compound  space group  system  functional  vacuum work function [eV]
PrRe$_2$Al$_2$C(0 0 1) surface  P4/mmm  another cut  DFT (r2SCAN)  2.93